Calculated properties

We ran harmonic transition-state theory on r2SCAN+rVV10//rev-vdW-DF2 on CH3NH2* → CH2NH2* + H* on Cu(111) (remark: the same calculation in rev-vdW-DF2 missed its lab check on barriers) and found that its log10 of the forward rate constant in s⁻¹ (200 °C) is -1.8, its log10 of the forward rate constant in s⁻¹ (300 °C) is 0.8, its log10 of the forward rate constant in s⁻¹ (400 °C) is 2.7, its log10 of the backward rate constant in s⁻¹ (300 °C, per site at unit coverages) is 7.0 and its log10 of the reaction probability per collision from the gas (300 °C) is -7.3.
We ran harmonic transition-state theory on r2SCAN+rVV10//rev-vdW-DF2 on the reaction AlHCl* → AlCl* + H* on Mo(110) (remark: the same calculation in rev-vdW-DF2 missed its lab check on barriers) and found that its log10 of the forward rate constant in s⁻¹ (200 °C) is 11.2, its log10 of the forward rate constant in s⁻¹ (300 °C) is 11.6, its log10 of the forward rate constant in s⁻¹ (400 °C) is 11.8 and its log10 of the backward rate constant in s⁻¹ (300 °C, per site at unit coverages) is 10.0.
We ran harmonic transition-state theory on r2SCAN+rVV10//rev-vdW-DF2 on the reaction SiCl(CH3)2* → Si(CH3)2* + Cl* on Ir(111) (remark: the same calculation in rev-vdW-DF2 missed its lab check on barriers) and found that its log10 of the forward rate constant in s⁻¹ (200 °C) is 8.3, its log10 of the forward rate constant in s⁻¹ (300 °C) is 9.0, its log10 of the forward rate constant in s⁻¹ (400 °C) is 9.6 and its log10 of the backward rate constant in s⁻¹ (300 °C, per site at unit coverages) is 6.4.
We ran harmonic transition-state theory on r2SCAN+rVV10//rev-vdW-DF2 on CH2CNC* → CHCNC* + H* on Ru(10-15) (remark: the same calculation in rev-vdW-DF2 missed its lab check on barriers) and found that its log10 of the forward rate constant in s⁻¹ (200 °C) is 4.7, its log10 of the forward rate constant in s⁻¹ (300 °C) is 6.2, its log10 of the forward rate constant in s⁻¹ (400 °C) is 7.3 and its log10 of the backward rate constant in s⁻¹ (300 °C, per site at unit coverages) is 3.9.